formula  symmetry  case  lab value  functional  remark  result
Cu2CoSn  Fm-3m  at 4 GPa  Cu2CoSn (Heusler, Fm-3m) at ambient pressure: a = 5.982 Å  r2SCAN  doubtful: the run may have ended in a false, metastable or unconverged electronic or spin state  a-axis length 5.969 Å; crystal density 9.518 g/cm³; average nearest-neighbour interatomic distance 2.585 Å; shortest Cu–X distance (X in the first shell) 2.585 Å; longest Cu bond length in the first coordination shell 2.585 Å
HfZrN2  P-6m2, hexagonal  -2% equibiaxial strain in (0001)  -  PBEsol  -  a-axis length 3.079 Å; unit cell dimension c 5.470 Å; crystal density 11.01 g/cm³; average nearest-neighbour interatomic distance 2.236 Å; shortest Zr–X distance (X in the first shell) 2.257 Å; longest Zr bond length in the first coordination shell 2.257 Å
InAlGa2N3P  Pm, monoclinic  -1% equibiaxial strain in (001)  -  r2SCAN  -  a-axis length 5.572 Å; lattice parameter b 3.395 Å; unit cell dimension c 5.932 Å; crystal density 5.243 g/cm³; average nearest-neighbour interatomic distance 2.006 Å; shortest In–X distance (X in the first shell) 2.113 Å
W3Mo5N8  P3m1  at 4 GPa  -  r2SCAN  -  a-axis length 2.839 Å; unit cell dimension c 22.90 Å; crystal density 11.87 g/cm³; average nearest-neighbour interatomic distance 2.148 Å; shortest W–X distance (X in the first shell) 2.120 Å; longest W bond length in the first coordination shell 2.248 Å
PtAuSn8  C222, orthorhombic  +2.4% equibiaxial strain in (010)  -  PBE  -  a-axis length 6.794 Å; lattice parameter b 11.57 Å; unit cell dimension c 6.722 Å; crystal density 8.429 g/cm³; average nearest-neighbour interatomic distance 2.866 Å; shortest Au–X distance (X in the first shell) 2.955 Å
MnRu2Al  I4/mmm, tetragonal  -2% equibiaxial strain in (001)  -  PBEsol  -  a-axis length 4.092 Å; unit cell dimension c 6.006 Å; crystal density 9.380 g/cm³; average nearest-neighbour interatomic distance 2.538 Å; shortest Al–X distance (X in the first shell) 2.538 Å; longest Al bond length in the first coordination shell 2.538 Å
CoFe2V2O8  Cmce  -  -  PBE+U  -  a-axis length 6.122 Å; lattice parameter b 11.97 Å; unit cell dimension c 8.395 Å
TbNiB4  I4/mmm, tetragonal  -  a = 7.549, c = 8.54 Å (298 K)  PBE  -  a-axis length 7.544 Å; unit cell dimension c 8.526 Å
Nb2AsP  Cm, monoclinic  +1% axial strain in the [100] direction  -  PBE  -  a-axis length 12.19 Å; lattice parameter b 3.389 Å; unit cell dimension c 6.829 Å; crystal density 7.159 g/cm³; average nearest-neighbour interatomic distance 2.564 Å; shortest Nb–X distance (X in the first shell) 2.534 Å
Sr2TiSnO6  P4/mmm, tetragonal  P = 4 GPa  -  LDA  -  a-axis length 5.535 Å; unit cell dimension c 3.930 Å; crystal density 6.038 g/cm³; average nearest-neighbour interatomic distance 2.096 Å; shortest O–X distance (X in the first shell) 1.907 Å; longest O bond length in the first coordination shell 2.007 Å
Bi2TiMoO8  C2, monoclinic  -  -  PBE  -  a-axis length 7.434 Å; lattice parameter b 11.54 Å; unit cell dimension c 5.265 Å; crystal density 7.060 g/cm³; average nearest-neighbour interatomic distance 1.929 Å; lattice angle β of the conventional cell 134.1 degrees
SrZrCo4As4  C2/m, monoclinic  ferromagnetic  -  PBEsol  -  a-axis length 10.66 Å; lattice parameter b 3.922 Å; unit cell dimension c 7.872 Å; crystal density 7.737 g/cm³; average nearest-neighbour interatomic distance 2.418 Å; lattice angle β of the conventional cell 111.4 degrees
BAl2N3  P3m1  at 9 GPa  -  PBEsol  -  a-axis length 2.901 Å; unit cell dimension c 7.130 Å; crystal density 3.413 g/cm³; average nearest-neighbour interatomic distance 1.703 Å; shortest N–X distance (X in the first shell) 1.509 Å; longest N bond length in the first coordination shell 1.863 Å
calcite-type nickel carbonate  -  +1% equibiaxial strain in (0001)  unstrained NiCO3 (calcite type, R-3c): a = 4.598, c = 14.723 Å (299 K, X-ray diffraction), density = 4.3886 g/cm³ (299 K, X-ray)  r2SCAN  -  a-axis length 4.643 Å; unit cell dimension c 14.48 Å; crystal density 4.375 g/cm³; average nearest-neighbour interatomic distance 1.449 Å; shortest C–X distance (X in the first shell) 1.292 Å; longest C bond length in the first coordination shell 1.292 Å
NaSc2CuO4  C2/m, monoclinic  -  -  PBE  -  a-axis length 12.65 Å; lattice parameter b 3.262 Å; unit cell dimension c 5.520 Å; crystal density 3.860 g/cm³; average nearest-neighbour interatomic distance 1.992 Å; lattice angle β of the conventional cell 114.8 degrees
Pt3S2Se4  P-3m1, trigonal  -  -  PBE+D3(BJ)  -  a-axis length 3.706 Å; unit cell dimension c 14.32 Å; crystal density 9.407 g/cm³; average nearest-neighbour interatomic distance 2.476 Å
germanium selenide  -  isolated sheet, +1% in-plane uniaxial strain perpendicular to the shortest lattice vector  -  PBEsol  -  a-axis length 3.927 Å; lattice parameter b 4.091 Å; average nearest-neighbour interatomic distance 2.507 Å; vertical height h between the lowest and highest atoms 2.638 Å; shortest Se–X distance (X in the first shell) 2.507 Å; longest Se bond length in the first coordination shell 2.661 Å
MgB2TiO6  R-3, rhombohedral  -  -  PBE  -  a-axis length 4.691 Å; unit cell dimension c 14.77 Å; crystal density 3.359 g/cm³; average nearest-neighbour interatomic distance 1.523 Å; shortest O–X distance (X in the first shell) 1.387 Å; longest O bond length in the first coordination shell 1.387 Å
Ba2ZrTiO6  Amm2, orthorhombic  -3% equibiaxial strain in (001)  -  PBEsol  -  a-axis length 7.821 Å; lattice parameter b 5.657 Å; unit cell dimension c 6.003 Å; crystal density 6.373 g/cm³; average nearest-neighbour interatomic distance 2.091 Å; shortest Ba–X distance (X in the first shell) 2.751 Å
MgFeAu  Amm2  at 5 GPa  -  PBE  -  a-axis length 4.337 Å; lattice parameter b 8.552 Å; unit cell dimension c 4.975 Å; crystal density 9.975 g/cm³; average nearest-neighbour interatomic distance 2.641 Å; ⟨dNN⟩ (Fe site, 12-fold coordination) 2.779 Å
GeSi3  C2/m, monoclinic  P = 1 GPa  -  r2SCAN  -  a-axis length 12.83 Å; lattice parameter b 3.872 Å; unit cell dimension c 6.697 Å; crystal density 3.180 g/cm³; average nearest-neighbour interatomic distance 2.353 Å; shortest Ge–X distance (X in the first shell) 2.378 Å
LiAuO  C2/c  at 2.5 GPa  -  r2SCAN  -  a-axis length 6.756 Å; lattice parameter b 7.408 Å; unit cell dimension c 6.336 Å; crystal density 9.406 g/cm³; average nearest-neighbour interatomic distance 1.940 Å; ⟨dNN⟩ (Au site, 2-fold coordination) 2.061 Å
BaPbTi2O6  Pmm2, orthorhombic  +3% equibiaxial strain in (100)  -  PBE  -  a-axis length 3.817 Å; lattice parameter b 8.018 Å; unit cell dimension c 4.745 Å; crystal density 6.131 g/cm³; average nearest-neighbour interatomic distance 2.021 Å; shortest Ti–X distance (X in the first shell) 1.746 Å
InAgBr2  R3m, rhombohedral  -  -  PBEsol  -  a-axis length 4.357 Å; unit cell dimension c 25.74 Å; crystal density 4.502 g/cm³; average nearest-neighbour interatomic distance 2.754 Å; shortest Ag–X distance (X in the first shell) 2.641 Å; longest Ag bond length in the first coordination shell 2.692 Å
BaSrZr2O6  P4/mmm, tetragonal  +1% equibiaxial strain in (001)  -  r2SCAN  -  a-axis length 4.220 Å; unit cell dimension c 8.316 Å; crystal density 5.644 g/cm³; average nearest-neighbour interatomic distance 2.261 Å; shortest O–X distance (X in the first shell) 2.053 Å; longest O bond length in the first coordination shell 2.110 Å
Ti2YScO6  P3m1, trigonal  P = 4.5 GPa  -  PBE  -  a-axis length 3.403 Å; unit cell dimension c 11.04 Å; crystal density 4.883 g/cm³; average nearest-neighbour interatomic distance 2.100 Å; shortest Ti–X distance (X in the first shell) 1.998 Å; longest Ti bond length in the first coordination shell 2.062 Å
Ti2SnO6  C2, monoclinic  +2% equibiaxial strain in (001)  -  r2SCAN  -  a-axis length 9.954 Å; lattice parameter b 5.500 Å; unit cell dimension c 6.059 Å; crystal density 3.108 g/cm³; average nearest-neighbour interatomic distance 1.825 Å; shortest O–X distance (X in the first shell) 1.808 Å
Mg2ZrTiO6  Pmm2, orthorhombic  -  -  PBEsol  -  a-axis length 3.804 Å; lattice parameter b 7.565 Å; unit cell dimension c 4.565 Å; crystal density 3.587 g/cm³; average nearest-neighbour interatomic distance 1.920 Å
Ba2VIrO6  Fm-3m, cubic  -  -  PBE+U  -  a-axis length 8.014 Å
VCl2Br2  Cm, monoclinic  P = 3 GPa  -  PBE+D3(BJ)  -  a-axis length 11.01 Å; lattice parameter b 7.002 Å; unit cell dimension c 7.913 Å; crystal density 4.161 g/cm³; average nearest-neighbour interatomic distance 2.323 Å; ⟨dNN⟩ (V site, 6-fold coordination) 2.381 Å
Hg2CdTe3  C2, monoclinic  +1.2% equibiaxial strain in (001)  -  PBE  -  a-axis length 8.031 Å; lattice parameter b 4.924 Å; unit cell dimension c 10.45 Å; crystal density 7.226 g/cm³; average nearest-neighbour interatomic distance 2.749 Å; shortest Hg–X distance (X in the first shell) 2.726 Å
LiLaZn4Ge4  P4mm, tetragonal  +3% axial strain in the [110] direction  -  PBEsol  -  a-axis length 4.267 Å; unit cell dimension c 10.45 Å; crystal density 6.099 g/cm³; average nearest-neighbour interatomic distance 2.601 Å; shortest Ge–X distance (X in the first shell) 2.384 Å; longest Ge bond length in the first coordination shell 2.609 Å